Calculated properties

[HISS] monoclinic Ru₃Co₂Ni₂ (010) surface in Cm, monoclinic, film thickness 5.1 Å: calculated band gap = 0.00 eV
[HSE03] BaCaPt in P4/nmm: calculated band gap = 0.00 eV
[DFT-r2SCAN] Ag2Cu7 in Immm, (110) surface, 8.4 Å film: calculated band gap = 0.00 eV
[DFT-r2SCAN] hexagonal EuCdSn (101̄0) surface in P6₃mc, hexagonal, film thickness 8.5 Å: calculated band gap = 0.00 eV
[DFT (LDA)] orthorhombic RuNi₅Cu₂ in Immm, orthorhombic: calculated band gap = 0.00 eV
[DFT (LDA)] orthorhombic Ga₄B₂P₄SbAs in C222, orthorhombic (remark: doubtful: the gap is so narrow that the bands may be crossed or inverted): calculated band gap = 0.12 eV
[HSE12] rhombohedral NiAg₂Al₅ in R3m, rhombohedral: calculated band gap = 0.00 eV
[MN15] Mg3SnSTe2Se in Cm: calculated band gap = 2.41 eV
[DFT-r2SCAN] orthorhombic TiVO₄ in C222₁, orthorhombic: calculated band gap = 0.00 eV
[DFT-r2SCAN] Hf2RuRh in P4/mmm, (110) surface, 6.8 Å film: calculated band gap = 0.00 eV
[DFT-PBEsol] tetragonal V₂MoRu₃ (101) surface in P4/mmm, tetragonal, film thickness 11.1 Å: calculated band gap = 0.00 eV
[HISS] pyrite LiO₂ (001) surface, film thickness 9.6 Å: calculated band gap = 2.28 eV
[HSE03] SnI2 in C2/m, sheet, 2 layers: calculated band gap = 2.42 eV [experiment: bulk SnI2 (C2/m): band gap = 2.4 eV]
[DFT-HSE06] tetragonal Cs₂ZnSnTe₄ (100) surface in I4̄2m, tetragonal, film thickness 9.0 Å: calculated band gap = 2.21 eV
[DFT-r2SCAN] tetragonal RbAuS₂ in P4/mbm, tetragonal: calculated band gap = 1.38 eV
[DFT-HSE06] monoclinic CrRu₅ (010) surface in Cm, monoclinic, film thickness 5.3 Å: calculated band gap = 0.00 eV
[DFT-HSE06] orthorhombic ZnO in Pnma, orthorhombic: calculated band gap = 2.54 eV [experiment: ZnO (phase not stated): band gap = 3.2 eV (probably optical gap)]
[vdW-DF-cx] rutile CrO₂ (100) surface, film thickness 4.4 Å: calculated band gap = 0.00 eV
[DFT-HSE06] gamma-PdCl₂, freestanding sheet, 1-layer slab: calculated band gap = 2.47 eV
[DFT-HSE06] hexagonal GdAgGe in P6̄2m, hexagonal: calculated band gap = 0.00 eV
[DFT-HSE06] rhombohedral Cs₃Ag₃P₂ in R3̄m, rhombohedral: calculated band gap = 2.14 eV
[DFT-HSE06] monoclinic Hf₃TaNb₂C₆ in C2/m, monoclinic: calculated band gap = 0.00 eV
[HSE12] triclinic Be₄Sn₄P₄BiSb₃ in P1, triclinic: calculated band gap = 0.78 eV
[MS-PBEl] LaPdZnGe2 in I-4m2: calculated band gap = 0.00 eV